{"compound": "Cs2HgPuCl6", "space_group": "Pmmn", "method": "r2SCAN+rVV10", "mean net atomic charge of Cs from Bader analysis [e]": 0.90, "mean net atomic charge of Hg from Bader analysis [e]": 0.09, "mean net atomic charge of Pu from Bader analysis [e]": 2.21, "mean net atomic charge of Cl from Bader analysis [e]": -0.68}
{"compound": "HgI2Cl", "space_group": "P1", "method": "r2SCAN+rVV10", "mean net atomic charge of Hg from Bader analysis [e]": 0.63, "mean net atomic charge of I from Bader analysis [e]": -0.08, "mean net atomic charge of Cl from Bader analysis [e]": -0.48}
{"compound": "Cr3Fe3GeAs2", "space_group": "P-62m", "method": "r²SCAN", "mean net atomic charge of Cr from Bader analysis [e]": 0.87, "mean net atomic charge of Fe from Bader analysis [e]": 0.13, "mean net atomic charge of Ge from Bader analysis [e]": -0.74, "mean net atomic charge of As from Bader analysis [e]": -1.14}
{"compound": "Ti4CrRu3", "space_group": "P4/mmm", "method": "r²SCAN", "mean net atomic charge of Ti from Bader analysis [e]": 1.32, "mean net atomic charge of Cr from Bader analysis [e]": -0.78, "mean net atomic charge of Ru from Bader analysis [e]": -1.50}
{"compound": "Y2InSn", "space_group": "Amm2", "method": "r²SCAN", "mean net atomic charge of Y from Bader analysis [e]": 1.55, "mean net atomic charge of In from Bader analysis [e]": -1.42, "mean net atomic charge of Sn from Bader analysis [e]": -1.68}
{"compound": "ordered Ba0.5Ca0.5SO4", "space_group": "P-3m1", "method": "r²SCAN", "mean net atomic charge of Ba from Bader analysis [e]": 1.72, "mean net atomic charge of Ca from Bader analysis [e]": 1.70, "mean net atomic charge of S from Bader analysis [e]": 4.11, "mean net atomic charge of O from Bader analysis [e]": -1.45}
{"compound": "Ba4Zn2Ga3", "space_group": "C2/m", "method": "r²SCAN", "mean net atomic charge of Ba from Bader analysis [e]": 0.85, "mean net atomic charge of Zn from Bader analysis [e]": -0.56, "mean net atomic charge of Ga from Bader analysis [e]": -0.77}
{"compound": "Mg5Ag2In4", "space_group": "Pbam", "method": "r²SCAN", "mean net atomic charge of Mg from Bader analysis [e]": 1.51, "mean net atomic charge of Ag from Bader analysis [e]": -1.57, "mean net atomic charge of In from Bader analysis [e]": -1.10}
{"compound": "CeBeSc2N4", "space_group": "Cmcm", "method": "r²SCAN", "mean net atomic charge of Ce from Bader analysis [e]": 2.03, "mean net atomic charge of Be from Bader analysis [e]": 1.69, "mean net atomic charge of Sc from Bader analysis [e]": 1.89, "mean net atomic charge of N from Bader analysis [e]": -1.88}
{"compound": "Li2VO2(PO4)", "space_group": "Pna21", "method": "r²SCAN", "mean net atomic charge of Li from Bader analysis [e]": 0.91, "mean net atomic charge of V from Bader analysis [e]": 2.28, "mean net atomic charge of P from Bader analysis [e]": 3.86, "mean net atomic charge of O from Bader analysis [e]": -1.33}
{"compound": "ZrTi2GaC", "space_group": "P4/mmm", "method": "r²SCAN", "mean net atomic charge of Zr from Bader analysis [e]": 1.42, "mean net atomic charge of Ti from Bader analysis [e]": 1.26, "mean net atomic charge of Ga from Bader analysis [e]": -1.60, "mean net atomic charge of C from Bader analysis [e]": -2.35}
{"compound": "Ca2Pd4ZnSi3", "space_group": "P-4m2", "method": "r²SCAN", "mean net atomic charge of Ca from Bader analysis [e]": 1.44, "mean net atomic charge of Pd from Bader analysis [e]": -0.99, "mean net atomic charge of Zn from Bader analysis [e]": 0.28, "mean net atomic charge of Si from Bader analysis [e]": 0.27}